DFT results

At the MACE-MPA-0 (machine-learned potential) level, cubic barium bismuth oxide (Fm-3m) (remark: doubtful: this method may have relaxed the cell to another structure than the given one) shows a formation energy from the elements of -1.96 eV atom⁻¹.
According to SevenNet-l3i5 (machine-learned potential), Cs2LiLuCl6 (R-3m) has a formation energy from the elements of -2.18 eV atom⁻¹.
At the PET-OMAD-S (machine-learned potential) level, HfTiGe2 (Pmma) shows a formation energy from the elements of -0.53 eV atom⁻¹.
At the PBE+U level, tetragonal Sr4WCr3O12 (P4/mmm) shows a formation energy from the elements of -2.75 eV atom⁻¹.
According to PW91, hexagonal Ta2NbN3 (P-6) (remark: doubtful: it includes the strain energy of another functional's geometry) has a formation energy from the elements of -1.21 eV atom⁻¹.
According to DFT (PBE), trigonal Hg2AsBr (P3m1) has a formation energy from the elements of -0.16 eV atom⁻¹.
According to DFT (PBEsol), hexagonal BaPtSn (P-6m2) has a formation energy from the elements of -0.74 eV atom⁻¹.
According to rVV10, monoclinic Ru2RhCo (P2/m) has a formation energy from the elements of 0.14 eV atom⁻¹.
At the PET-OMAD-S (machine-learned potential) level, orthorhombic ordered CdS0.25Se0.75 (Pmmm) shows a formation energy from the elements of -0.48 eV atom⁻¹.
At the DFT (PBEsol) level, tetragonal PbZn2Ge2 (I4/mmm) shows a formation energy from the elements of 0.11 eV atom⁻¹.
At the DFT (PBEsol) level, monoclinic Cs4PdNiAs4 (C2/m) shows a formation energy from the elements of -0.48 eV atom⁻¹.
At the PET-OMat-S (machine-learned potential) level, Cd3SSeTe (P3m1) shows a formation energy from the elements of -0.55 eV atom⁻¹.
At the DFT (r2SCAN) level, rhombohedral Co2NiAg (R3m) (remark: doubtful: it includes the strain energy of another functional's geometry) shows a formation energy from the elements of 0.24 eV atom⁻¹.
According to DFT (PBEsol), monoclinic CoPt2NiSi4 (Pm) has a formation energy from the elements of -0.70 eV atom⁻¹.
According to optB86b-vdW, monoclinic Fe5Co2MnPtNi (Pm) (remark: doubtful: it includes the strain energy of another functional's geometry) has a formation energy from the elements of 0.03 eV atom⁻¹.
According to MACE-MPA-0 (machine-learned potential), SnGeS4 (P-3m1) (remark: doubtful: it includes the strain energy of another functional's geometry) has a formation energy from the elements of -0.24 eV atom⁻¹.
At the DFT (PBEsol) level, rhombohedral Ti2Ru4PtAl3 (R3m) (remark: doubtful: it includes the strain energy of another functional's geometry) shows a formation energy from the elements of -0.83 eV atom⁻¹.
According to DFT (PBEsol), tetragonal Ba2BiTaO6 (I4/m) has a formation energy from the elements of -2.74 eV atom⁻¹.
At the DFT (LDA) level, cubic LiCdAuSn (F-43m) shows a formation energy from the elements of -0.31 eV atom⁻¹.
At the SevenNet-0 (machine-learned potential) level, trigonal LiNbS2 (P-3m1) shows a formation energy from the elements of -1.04 eV atom⁻¹.
According to DFT (PBEsol), trigonal In2NSb (P3m1) has a formation energy from the elements of 0.28 eV atom⁻¹.
According to PBE+D3, BiSbSe2Br2 (P21/m) has a formation energy from the elements of -0.60 eV atom⁻¹.
According to DFT (LDA), trigonal GeSSe (P3m1) has a formation energy from the elements of -0.23 eV atom⁻¹.
At the DFT (PBEsol) level, trigonal YLu2F9 (P-3m1) shows a formation energy from the elements of -4.03 eV atom⁻¹.
According to revPBE, orthorhombic CaSrZr2O6 (Amm2) (remark: doubtful: it includes the strain energy of another functional's geometry) has a formation energy from the elements of -3.05 eV atom⁻¹.
At the DFT (r2SCAN) level, chalcopyrite copper indium selenide (I-42d) shows a formation energy from the elements of -0.56 eV atom⁻¹. In experiments on CuInSe2 (I-42d), the formation enthalpy is -200 kJ/mol.
According to DFT (LDA), monoclinic IrNi3GeSi3 (Pm) (remark: doubtful: it includes the strain energy of another functional's geometry) has a formation energy from the elements of -0.55 eV atom⁻¹.
At the RPBE level, HfTiRu2O8 (P2/m) (remark: doubtful: it includes the strain energy of another functional's geometry) shows a formation energy from the elements of -1.83 eV atom⁻¹.
At the DFT (r2SCAN) level, MnSnO3 (R3c) (remark: doubtful: it includes the strain energy of another functional's geometry) shows a formation energy from the elements of -1.91 eV atom⁻¹.
At the MACE-MPA-0 (machine-learned potential) level, L10 iron palladium (P4/mmm) shows a formation energy from the elements of -0.05 eV atom⁻¹.
According to SevenNet-l3i5 (machine-learned potential), trigonal WSi2C3 (P3m1) has a formation energy from the elements of 0.02 eV atom⁻¹.
At the DFT (r2SCAN) level, orthorhombic LuHfNO2 (Pmma) shows a formation energy from the elements of -2.75 eV atom⁻¹.